Compound & Symmetry & Case & Theory & Remark & Result \\
\hline
H-terminated Si0.5Ge0.5(100)-(2×1) (one H per dimer atom) & - & one impact of a neutral 25 eV Ar atom, incident along the normal, aimed at a point 0.1 Å from the highest Si atom, on a line that passes 0.50 Å from H 1.4 Å above the top and 0.10 Å from Si at the top, slab at 0 K, at the moment of the greatest force on the projectile & r2SCAN+rVV10 on r2SCAN geometries & not checked against measurements; one trajectory, not a mean & E_pot relative to the resting slab plus the isolated projectile 11.28 eV \\
amorphous Ru30W45N25 (a-Ru30W45N25) & - & melt-quenched & LDA on PBEsol geometries & a learned potential made the glass & DOS at the Fermi level 0.60 states/(eV atom) \\
the reaction Si2H6* + Br* → SiH3SiH2* + HBr* on Si-terminated NbSi2(10-12) precovered with 6.5 Br per nm² & - & 1.53 nm² cell & rev-vdW-DF2 & this method missed its lab check on clean surfaces' barriers; the barrier may be too high, as the path starts above the reactants' lowest state; the surface itself rearranges; the layer rearranges into a higher form than its reference, and a lower one may exist; it binds differently on the clean surface; the clean surface's value is doubtful & transition-state energy relative to that on the clean surface, both referenced to the gas phase 2.03 eV \\
4H-SiC & P6_3mc & Ga_Si–O_C center, 4H polytype, charge -1, on the C site with 4 Si at 1.89 Å and the Si site with 4 C at 1.89 to 1.90 Å & r2SCAN meta-GGA & - & Bader charge on a single Si atom at 4.1 Å from the defect centre 2.77 e \\
cassiterite (SnO2) & - & vanadium on the Sn site, charge 0, spin 1/2, about D2h symmetry, nucleus: Sn with 6 O at 2.06 to 2.08 Å, 3.7 Å from the atom with the most spin, mean of 4 alike & HSE06 hybrid DFT & the isotropic part lacks core polarization & a_iso(¹¹⁹Sn) -80.3 MHz; anisotropic ¹¹⁹Sn hyperfine coupling constant b (A∥ = a + 2b) -2.98 MHz \\
vapor-phase conversion of GeH2(CH2CH3)2 and Zn(C2H5)2 into GeH(CH2CH3)3 and ZnH(C2H5) by exchange of ligands & - & - & PBE0-D3(BJ)//ωB97X-D3(BJ) & not checked against measurements & heat of reaction ΔH at 298 K -13.6 kJ/mol \\
cubic Y2O3 & Ia-3 & Zr_Y–H_i center, charge 0, C1 symmetry, local vibrational mode: the highest of 3 & r2SCAN meta-GGA & - & harmonic vibrational frequency 1169 1/cm; harmonic frequency with the defect's H replaced by D 838 1/cm \\
the second transition state in the aqueous oxidation of the Si-Si bond of SiH2-Si on an edge of a ten-atom cage cut from silicon and capped with H, as on a (100) face (a cluster model of silicon) by ClO⁻ & - & 3 further explicit waters, etchant at 1 mol/L, multistep oxidation; at this point: Si-O forms, Si-Si breaks and O-Cl breaks & ωB97M-V/SMD//B3LYP-D4 & - & WBI(Si–Si_leaving) 0.77; intrinsic atomic orbital (IAO) charge on the Si center 0.57 e; q_IAO(leaving Si) 0.00 e \\
GaN & - & Fe_Ga–Mg_Ga center, charge -1, Cs symmetry, local vibrational mode: the 3rd highest of 3, in a phonon gap & r2SCAN meta-GGA & - & angle of the mode eigenvector to the crystallographic c axis at the defect's magnesium atom 7 degrees \\
m-WO3(001)-supported Mo_2 cluster (bare support) & - & unreacted with the surface & rev-vdW-DF2 & the same calculation in r2SCAN+rVV10 missed its lab check; may include a change of the surface itself; an atom lies within the surface & E(heaped or upright) − E(flat-lying) 0.72 eV \\
amorphous oxide of Ga and Zn in the atomic ratio 5:1 & - & Ga atom (with a share of the trapped electrons; neighbours O at 1.82, 1.85, 1.90 and 1.91 Å; nearest metal Ga at 2.80 Å; 2.4 Å from the defect) at an O vacancy (charge 0; the missing O was bonded to 3 Ga; nearest metals Ga at 1.5 Å, Ga at 1.8 Å, Ga at 2.4 Å, Zn at 3.2 Å and Ga at 3.5 Å) & LAK ΔSCF on r2SCAN geometries & not checked against measurements; a learned potential made the glass & Ga 2p BE shift vs. mean Ga BE of the defect-free film 0.05 eV \\
bare monoclinic ZrO2(-111) & - & F atom (bonded to Si; F-Si 1.58 Å) of intact adsorbed SiF4, coverage 0.75 per nm² & r2SCAN+rVV10 & at best metastable, as a reacted form is lower & height above the topmost non-hydrogen atom of the adsorbate-free surface 2.8 Å \\
amorphous Ga2O3 & - & 13 O atoms (those within 4 Å of the defect) at interstitial H (charge -1; as H on metal; nearest metals Ga at 1.5 Å, Ga at 2.5 Å, Ga at 2.8 Å, Ga at 3.2 Å and Ga at 3.4 Å) & r2SCAN meta-GGA & not checked against measurements; a learned potential made the glass; usually not the lowest form at this charge; without the cell's charged background, about 0.2 eV higher per unit of positive charge & site-averaged initial-state O 1s CLBE shift relative to the same sites without the defect -0.40 eV \\
surface-hydroxylated anatase TiO2(001) (4.7 OH_t/nm²) & - & Cl atom (bonded to Si) of intact adsorbed Si(nPr)Cl3, coverage 0.78 per nm² & HSE06 ΔSCF on r2SCAN+rVV10 geometries & its lab check passed, but had no case like this; the real surface's full reconstruction is left out & BE(Cl 2p3/2) relative to E_vac of the surface prior to adsorption (single-line experimental calibration) 204.88 eV \\
α-quartz SiO2 & P3_221 & Vac_O–Vac_O center, net spin 1 μB at charge +1 and 0 μB at charge 0, in a metastable form at charge 0 & r2SCAN meta-GGA & one charge is never the lowest (negative U); this method missed its lab check & (+/0) charge transition level above the VBM 4.37 eV; (+/0) charge transition level below the CBM 2.24 eV \\
NH3* dissociation to NH2* and H* on the Rh(111) surface with 1.9 preadsorbed EtCp ligands per nm² & - & 1.57 nm² cell & RPBE//rev-vdW-DF2 & - & activation energy from the adsorbed reactant 1.23 eV; reverse activation barrier from the separately adsorbed products 1.13 eV; transition-state energy relative to the gas-phase reactant 1.19 eV \\
amorphous oxide of In and Ga in the atomic ratio 1:2 & - & O atom (bonded to 2 In and 1 Ga; 3.93 Å from the defect) at interstitial H (charge +1; as a hydroxyl; nearest metals Ga at 2.3 Å, In at 2.7 Å, Ga at 3.1 Å, In at 3.3 Å and Ga at 3.3 Å) & HSE06 on r2SCAN geometries & such values missed their lab check; a learned potential made the glass & ¹⁷O QCC (C_Q) 5.04 MHz \\
antipolar orthorhombic (Pbca) Hf0.5Zr0.5O2 with Al on 12.5% of the cation sites and compensating vacancies on 3.12% of the O sites & - & clamped to the polar phase's (001) plane at +2% biaxial strain, in its own lowest orientation, one quasi-random Hf14Zr14Al4O62 cell & HSE06 on r2SCAN+rVV10 geometries & not checked against measurements & theoretical energy band gap (counting any defect levels) 5.23 eV \\
rhombohedral LaAlO3 & R-3c & Au_i & r2SCAN with HSE06 band edges & a lower state may be missing; spin-orbit coupling matters here, and is left out; less sure for a partly filled d or f shell; r2SCAN misplaces the host's 4f levels; a charge may not be stable; the host's gap may be too narrow & (2+/+) charge transition level above the VBM 2.19 eV; (2+/+) charge transition level below the CBM 3.13 eV \\
amorphous Si2N2O slab with 1.7 NH2/nm², 3.4 OH/nm² and 3.4 NH/nm² on its surface & - & C atom (bonded to 3 H and C; one of 2 alike) of intact adsorbed acetone, coverage 0.85 per nm² & PBEsol ΔSCF on r2SCAN+rVV10 geometries & its lab check passed, but had no case like this; one small patch, and a learned potential made the glass; the surface is metastable, as it has a lower form & BE(C 1s) relative to E_vac of the surface prior to adsorption (single-line experimental calibration) 289.87 eV \\
amorphous TiSi2O6 & - & reaction Si-O + NH3 → Si-NH2 + H-O of one molecule with one Si-O bond, at one 1.63 Å bond picked as typical, with the attacked Si bonded to 4 O, and the leaving O to 2 Si at an angle of 126° to the bond & rev-vdW-DF2 on r2SCAN+rVV10 geometries & barely checked against measurements; a learned potential made the glass; other bonds change too; probably about 0.2 eV too low, to judge by coupled cluster on molecules; the search is unsure in glasses with a metal; counted from a lower form of the glass & TS energy (relative to the isolated molecule and bare glass) 1.68 eV \\
ordered Hf0.5Zr0.5O2 & Pc & F_O–Ti_Hf center, polar orthorhombic phase, Hf and Zr in alternate (001) planes, charge -1, spin 1, on the O site with 2 Hf and 1 Zr at a mean 2.11 Å, about C1 symmetry, nucleus: O with 1 Hf at 2.10 Å, 2 Zr at 2.13 to 2.18 Å and 1 Ti at 2.20 Å, 2.2 Å from the atom with the most spin & HSE06 hybrid DFT & - & ¹⁷O isotropic hyperfine coupling constant 1.29 MHz; anisotropic ¹⁷O hyperfine coupling constant b (A∥ = a + 2b) -1.12 MHz; net unpaired spin inside the atomic Voronoi polyhedron 0.037 electrons; p-projected spin magnetization within the atom's PAW sphere 0.004 electrons \\
HCOOH* dissociation to CHOH* + O* on (CH3)3CN/Mo(110) with 2.9 (CH3)3CN species/nm² & - & 1.75 nm² cell & RPBE//rev-vdW-DF2 & the reactant is unbound in this method, so this means little & activation energy from the adsorbed reactant 0.35 eV \\
clean Ir(111) & - & ordered monolayer of the thiol C7H8S (R-SH → RS* + ½ H2, R = benzyl), 5.24 molecules per nm², 2 per cell & rev-vdW-DF2 & this kind of calculation missed its lab check & z_max(molecules) − z_max(uncoated surface), excluding H atoms 7.3 Å \\
SiH4* → SiH3* + H* on Si-terminated TaSi2(10-12) with 11.8 Si/nm² preadsorbed & - & 1.53 nm² cell & harmonic transition-state theory on rev-vdW-DF2 & this method missed its lab check on clean surfaces' barriers & log10(k_1/s⁻¹), forward step, T = 200 °C 6.7; log10(k_1/s⁻¹), forward step, T = 300 °C 7.5; log10(k_1/s⁻¹), forward step, T = 400 °C 8.1; log10 of the reverse rate constant in s⁻¹ at 300 °C, per site at unit coverages -1.3; log10 of the reactive sticking probability at 300 °C -4.0 \\
otherwise H-passivated (110) surface of Si & - & band of the bend of SiH bonded to three Si (2 modes per cell) at the reacting site after the step NH3(g) → NH2* + H* (at two bonded surface atoms (bare Si and bare Si)), 1.3 nm² cell & r2SCAN+rVV10 & not checked against measurements; the product may have lower forms & infrared intensity I_⊥ (per cell, field perpendicular to the surface plane) 1.6 km/mol \\
baddeleyite-type HfO2 & - & Mg_Hf–H_i center, net spin 1 μB at charge -2 and 0 μB at charge -3, in a metastable form at charge -2 & HSE06 hybrid DFT & one charge is never the lowest (negative U); the pair isn't bound at some charges & ΔQ in the one-dimensional configuration coordinate diagram (-2/-3) 4.84 amu^½ Å; maximum displacement of any atom between the q = -2 and q = -3 geometries 0.95 Å \\
Sc-substituted ZnO (P63mc, Zn-site dopant fraction 1.39%, dopant density 5.9×10²⁰ cm⁻³) & - & periodic array of neutral dopants, at the undoped r2SCAN lattice, no spin-orbit coupling & LAK on r2SCAN geometries & not checked against measurements & doping-induced shift of the lowest VBM-derived level -0.273 eV; spectral weight of the lowest sublevel of the split valence band edge 11 %; E_v(doped) − E_v(undoped) for the second-lowest sublevel of the split edge 0.012 eV; second-lowest-sublevel spectral weight of the split valence band edge E_v 84 % \\
CuAl2 & I4/mcm & randomly placed Ir atoms on Cu sites, 2.9 per 100 lattice sites, or 9% of the Cu sites & DFT (PBEsol) & - & N(E_F) 0.34 states/(eV atom) \\
As dangling bond (backed by two Ga and one Al) with added NH2 near the interface of Al2O3 on As-terminated GaAs(001) & - & 1.0 Å into the GaAs from interface 2, the lower As-terminated (001) face of GaAs against Al2O3 & HSE06 hybrid DFT & one site in one model; the passivant also bonds to other atoms & total spin magnetic moment (q = +2) 0.00 Bohr magnetons \\
bare In0.5Ga0.5As(110) slab & - & recoil ejection of As from the surface, kick 25° from the outward normal at a random open azimuth to the As atom, which has 2 As-In and 1 As-Ga bonds to the surface and is outermost, 1.46 nm² cell at 0 K, one trajectory after a recoil of 7.719 eV & r2SCAN molecular dynamics & - & restoring force on As at 156.65 fs 0.50 eV/Å; restoring force on As at 197.37 fs 0.31 eV/Å; restoring force on As at 252.64 fs 0.18 eV/Å \\
gaseous SiMe3(NMe2) & - & name: (dimethylamino)trimethylsilane (DMATMS) & G0W0@ωB97X-D3(BJ)//ωB97X-D3(BJ) & not checked against measurements & E_B of occupied level 12 (numbered from the HOMO, degenerate levels grouped) 20.4 eV; E_B of occupied level 13 (numbered from the HOMO, degenerate levels grouped) 21.9 eV; E_B of occupied level 14 (numbered from the HOMO, degenerate levels grouped) 22.8 eV; E_B of occupied level 15 (numbered from the HOMO, degenerate levels grouped) 22.9 eV; E_B of occupied level 16 (numbered from the HOMO, degenerate levels grouped) 27.5 eV \\